Calculated properties

orthorhombic WMoRu₄Ir₂ in Amm2 was studied in r²SCAN, where its DOS within ~0.4 eV of EF equals 0.664 states/eV per atom.
Within PBEsol, monoclinic La₄Zn₄Si₃Ge in C2 is found to have a DOS within ~0.4 eV of EF of 0.552 states/eV per atom, a GH of 58.20 GPa, an E_VRH of 141.1 GPa, a frequency of the highest optical mode at Γ in the computed cell of 400.1 1/cm, a mixing energy relative to LaZnSi and LaZnGe in the I4̄m2 structure of 0.508 meV per atom and a Voigt-Reuss-Hill Poisson ratio ν_VRH of 0.212.
Within r²SCAN, orthorhombic ZrTi₂MoGe₈ in C222 is found to have a DOS within ~0.4 eV of EF of 0.387 states/eV per atom and a mixing energy relative to ZrTiGe₄ and TiMoGe₄ in the F222 structure of -4.875 meV per atom.
Within LDA, the point defect Hᵢ⁰ in monoclinic Y₅S₆ in C2/m (33-atom cell) is found to have a DOS within ~0.4 eV of EF of 0.323 states/eV per atom.
Within HSE06, a neutral Ti vacancy in TiAl2 in P63/mmc (36-atom cell) is found to have a DOS within ~0.4 eV of EF of 0.336 states/eV per atom.
Within r2SCAN+SOC, a neutral Al vacancy (next to 8 Cu) in RuNiCu8Al2 in P3m1 (36-atom cell) is found to have a DOS within ~0.4 eV of EF of 0.539 states/eV per atom.
The point defect Be_Fe in L21 MnFe₂Si (25% Be) was studied in PBEsol, where its DOS within ~0.4 eV of EF equals 0.774 states/eV per atom, its net magnetic moment of the simulation cell (spin only) equals 6.021 μ_B and its largest single-site spin moment (m_max) equals 2.331 μ_B.
The point defect Mg_Mo in β-molybdenum diboride (1 in 8) was studied in r²SCAN, where its DOS within ~0.4 eV of EF equals 0.222 states/eV per atom.
orthorhombic VWRhPt in Pmmm was studied in HSE06, where its DOS within ~0.4 eV of EF equals 0.403 states/eV per atom.
monoclinic TaMoS₄ in Pc was studied in r2SCAN+D3(BJ), where its DOS within ~0.4 eV of EF equals 0.437 states/eV per atom.
cubic Mo₆SnPb in Pm3̄ was studied in TM, where its DOS within ~0.4 eV of EF equals 0.605 states/eV per atom.
The point defect v_Ni⁰ in tetragonal Ca₂MgNi₂ in P4/mbm (30-atom cell) was studied in LDA, where its DOS within ~0.4 eV of EF equals 0.640 states/eV per atom.
The point defect v_Zr⁰ in rhombohedral Zr₃NO in R3̄ (30-atom cell) was studied in r²SCAN, where its DOS within ~0.4 eV of EF equals 0.457 states/eV per atom.
Within PBEsol, a neutral Si vacancy in Ti2PdSi2 in P4/mbm (30-atom cell) is found to have a DOS within ~0.4 eV of EF of 0.680 states/eV per atom.
Within PBEsol, Cd substituting for Au in YAu4 in C2/m (1 in 24) is found to have a DOS within ~0.4 eV of EF of 0.246 states/eV per atom.
The point defect Sc_Ti in tetragonal TiVAl₂ in P4/mmm (1 in 9) was studied in HSE12s, where its DOS within ~0.4 eV of EF equals 0.406 states/eV per atom.
Within optB88-vdW, the point defect v_S⁰ (site 5 of 7) in trigonal Ta₂W₂S₇Te in P3m1 (36-atom cell) is found to have a DOS within ~0.4 eV of EF of 0.325 states/eV per atom.
Within PBEsol, the point defect Nᵢ⁰ in tetragonal Pd₁₅CuIn₄ in P4/mmm (40-atom cell) is found to have a DOS within ~0.4 eV of EF of 0.755 states/eV per atom.
The point defect v_K⁰ in tetragonal KTiF₂Cl₂ in P4/mmm (24-atom cell) was studied in r²SCAN (remark: doubtful: the cells may be in different spin or electronic states, so their differences needn't come from the stated change), where its DOS within ~0.4 eV of EF equals 0.316 states/eV per atom.
The point defect Au_Pd in cubic Pd₃In₇ in Im3̄m (1 in 12) was studied in r2SCAN+rVV10 (remark: doubtful), where its DOS within ~0.4 eV of EF equals 0.202 states/eV per atom.
tetragonal HfZr₂Au in P4/mmm was studied in r²SCAN, where its DOS within ~0.4 eV of EF equals 0.814 states/eV per atom.
The point defect Pb_Cu in tetragonal copper monoxide in P4₂/mmc (1 in 16) was studied in PBEsol, where its DOS within ~0.4 eV of EF equals 0.532 states/eV per atom.
Within PBEsol, BaMg5Al2 in Immm is found to have a DOS within ~0.4 eV of EF of 0.438 states/eV per atom.
Within mBEEF, the point defect Hg_Al (site 1 of 2) in triclinic Ta₂Ru₅Al₃ in P1̄ (1 in 9) is found to have a DOS within ~0.4 eV of EF of 0.405 states/eV per atom.